Calculations on bis(ethylcyclopentadienyl)ruthenium adsorbed on a full inhibitor layer of butyltrihydroxysilane (bound by Si(nBu)(OH)3 → SiC4H11O3* + H*; 2.8 per nm²), less one molecule per cell, on methylated amorphous SiO₂ with 2.8 Si-CH₃/nm² and 1.4 OH/nm² (model of SiOCH) (surface cell area 1.45 nm², p = 10 Pa) with transition-state theory on rev-vdW-DF2//r2SCAN+rVV10 (remark: not checked against measurements; one patch of a glass that a learned potential made; the slab may have a lower form; with estimated vibrations) yield a common logarithm of the fraction of sites occupied by the intact molecule at equilibrium at 250 °C, disregarding reactions of -7.4.